At the r²SCAN+rVV10 level, P-31m Ta2N(0001) on P6/mmm ZrB2(10-11) shows a work of separation per unit area of 4.65 J/m2, a minimum interfacial distance of 2.16 angstrom and a work function difference (Ta2N minus ZrB2) of 0.83 eV.